First-principles data

Crystal & Space group & System & Functional & Remark & Result \\
\hline
tetragonal Ca$_2$BiTaO$_6$ & P4/mmm, No. 123 & - & DFT (PBE) & - & ΔE$_f$ -2.13 eV atom⁻¹ \\
monoclinic ordered VS$_{0.5}$Se$_{0.5}$Te & Cm, No. 8 & - & DFT-LDA & - & magnetization M 0.19 μ_B/atom \\
rhombohedral V$_2$PtNiSi$_2$ & R3m, No. 160 & - & DFT (PBE) & doubtful: it includes the strain energy of another functional's geometry & ΔE$_f$ -0.38 eV atom⁻¹ \\
orthorhombic Y$_3$Mn$_{13}$B$_2$ & C222, No. 21 & - & DFT (PBE) & - & lattice parameter a 5.075 Å; unit-cell edge length b 8.964 Å; cell parameter along the c axis 10.86 Å \\
orthorhombic ordered Hf$_{0.25}$Zr$_{0.75}$O$_2$ & Amm2, No. 38 & ε$_{biax}$ = +0.5% in the (010) plane & DFT (PBEsol) & doubtful & m$_h$* (harmonic average over directions) 1.203 m0 \\
rhombohedral germanium selenide & R3m, No. 160 & ε$_{biax}$ = +2% in the (0001) plane & PET-MAD-S 1.6 (machine-learned potential) & doubtful: it relaxed to a cell whose proportions differ from the given one's by over 8% & min. optical phonon freq. at Γ (imag. as negative) 107.2 cm-1 \\
trigonal LaLuS$_3$ & P3m1, No. 156 & - & PET-OMat-S (machine-learned potential) & - & min. optical phonon freq. at Γ (imag. as negative) 62.69 cm-1 \\
trigonal CdSiSb$_2$ & P3m1, No. 156 & - & PET-MAD-S 1.6 (machine-learned potential) & - & Voigt–Reuss–Hill shear modulus 14.14 GPa; isotropic Young's modulus in the Voigt–Reuss–Hill (VRH) scheme 38.33 GPa; c$_{11}$ 61.89 GPa; c$_{12}$ 42.71 GPa; c$_{13}$ 26.18 GPa; c$_{33}$ 83.56 GPa \\